Task: estimate the r²SCAN result for RbNTeO3F4 (space group P-1, triclinic).
Answer: theoretical bandgap 4.11 eV